Calculated properties

Hf3GeN in Cmcm was studied in r²SCAN, where its modulus of the nitrogen nuclear quadrupole coupling e²Qq/h equals 0.747 MHz and its highest N NQR frequency equals 0.731 MHz.